First-principles data

* vanadium hafnium niobium carbide (VHf₃NbC₅), slab cut parallel to the (010) plane, approximately 9 Å thick, indexed in the ordered unit cell, with W on the outermost Nb sites: DFT-PBEsol work function 3.8 eV
* MgLaAu₂Zn₂ intermetallic (P3̄m1), (101̄0) slab, thickness t = 15.5 Å: DFT-r2SCAN work function 4.2 eV
* Ca3Ag2 (P4/mbm), (100) surface, 12.0 Å film: DFT-r2SCAN work function 2.9 eV
* Pd₂AuIn₂ intermetallic (P4/mbm), (100) slab, thickness t = 7.4 Å: DFT-PBEsol work function 4.5 eV
* niobium platinum silicide (NbPtSi) (Pnma), (110) slab, thickness t = 9.8 Å: DFT-HSE06 work function 4.5 eV
* Hf4ZnAlN2 (P-6m2), (11-20) surface, 8.0 Å film: DFT-HSE06 work function 3.1 eV
* YAu, (100) film, about 11 Å thick, with Ag for the outermost Au: DFT-r2SCAN work function 3.3 eV
* AuBi intermetallic (Fm3̄m), (110) slab, thickness t = 6.2 Å: DFT-PBEsol (remark: doubtful: the k-mesh, or the interpolation on it, may be too coarse) work function 4.4 eV
* barium iridium boride (BaIr₂B₂) (I4/mmm), (101) slab, thickness t = 11.1 Å: DFT-PBEsol work function 4.4 eV
* Sc₃RhCu₂ intermetallic, slab cut parallel to the (101̄0) plane, slab thickness ca. 8 Å, Miller indices {211} in the underlying cubic lattice, Ni substitution at the outermost Cu positions: DFT-HSE06 work function 3.2 eV
* SrPdAl3, (100) film, about 13 Å thick, with Mg for the outermost Al: DFT-PBEsol work function 3.5 eV
* Ag₄Al₃ intermetallic (Immm), (100) slab, thickness t = 7.6 Å: PBEsol+D3(BJ) work function 4.3 eV
* InGa₄Bi intermetallic, slab cut parallel to the (112̄0) plane, approximately 7 Å thick: DFT-PBEsol work function 4.1 eV
* Ga₂S₂Te, As substitutional on Te in a sheet, substituted fraction x = 1/12: DFT-PBEsol work function 5.3 eV
* rubidium platinum telluride (Rb₂PtTe₂) (Immm), (100) slab, thickness t = 10.0 Å: DFT-HSE06 (remark: doubtful) work function 3.3 eV
* titanium oxide (Ti₅O₂) (C2/c), (001) slab, thickness t = 8.0 Å: DFT-PBEsol work function 3.1 eV
* Zr₃Sn intermetallic (Pm3̄m), (111) slab, thickness t = 15.3 Å: v2-sregTM work function 4.2 eV
* RhPdO2 (R-3m), (10-10) surface, 5.2 Å film: DFT-r2SCAN work function 5.1 eV
* Ga₈Sn intermetallic (I4/mmm), (110) slab, thickness t = 12.3 Å: DFT-r2SCAN work function 4.4 eV
* RhPt₄Al₅ intermetallic (P4/m), (110) slab, thickness t = 19.1 Å: DFT-r2SCAN work function 4.5 eV
* scandium ruthenium germanide (Sc₆Ru₅Ge) (Immm), (001) slab, thickness t = 13.5 Å: DFT-PBEsol work function 4.1 eV
* Cu3Au-type Pt₃Mg, (111) slab, thickness t = 6.8 Å: DFT-HSE06 work function 5.1 eV
* cobalt palladium antimonide (CoPdSb₂) (P3̄m1), (101̄0) slab, thickness t = 10.3 Å: HISS work function 4.8 eV
* platinum germanide (Pt₈Ge) (I4/mmm), (110) slab, thickness t = 11.7 Å: DFT-PBEsol work function 5.6 eV
* In₂Sb₄Se₄Te₅, Ge substitutional on Sb (site 3 of 4) in a sheet, Ge doping level: 12.5%: DFT-HSE06 (remark: doubtful: the run may have ended in a false, metastable or unconverged electronic or spin state) work function 5.6 eV
* yttrium tin carbide (Y₂SnC) (P6₃/mmc), (112̄0) slab, thickness t = 3.6 Å: DFT-r2SCAN (remark: doubtful) work function 2.6 eV
* TiNb₃Ga₂ intermetallic, slab cut parallel to the (010) plane, around 13 Å in thickness, indices relative to the ordered structure's axes: BEEF-vdW work function 4.4 eV
* Nb₂Rh intermetallic (I4/mcm), (101) slab, thickness t = 4.0 Å: r2SCAN+SOC work function 4.1 eV
* BaMgGa₃ intermetallic (I4̄m2), (100) slab, thickness t = 11.3 Å: HISS work function 3.6 eV
* Ca₂CuO₃ (dicalcium cuprate) (Immm), (100) slab, thickness t = 9.7 Å: DFT-HSE06 work function 3.1 eV
* Sc₆ZnAl₅ intermetallic (Cmmm), (010) slab, thickness t = 14.2 Å: DFT (LDA) work function 3.9 eV
* RhPt3 (I4/mmm), (100) surface, 5.8 Å film: DFT-HSE06 work function 5.6 eV